Computed values

formula & space group & system & method & result \\
\hline
wolframite-type ScNbO4 & P2/c & Ge substituting for Nb, 1 in 8 & r²SCAN & net magnetic moment of the simulation cell (spin only) 1 μ_B; maximum local spin moment 0.329 μ_B \\
hexagonal WMnN$_2$ & #194 & Sn on the W site, on 1 of 8 sublattice sites & MACE-MPA-0 (machine-learned potential) & energy of substitution 4.78 eV \\
monoclinic NiPt$_2$Y$_3$ & #11 & Sc on the Y site (next to 1 Ni and 6 Pt), on 1 of 12 sublattice sites & r²SCAN & cell length a 5.503 Å; b lattice parameter 4.377 Å; lattice constant c 10.66 Å; average bond length at the dopant site (7 nearest neighbors) 2.868 Å; relative change in volume per atom -1.411 % \\
orthorhombic InSbSe$_3$ & #36 & nanosheet, number of layers: 1 & LDA & ionisation energy 5.46 eV \\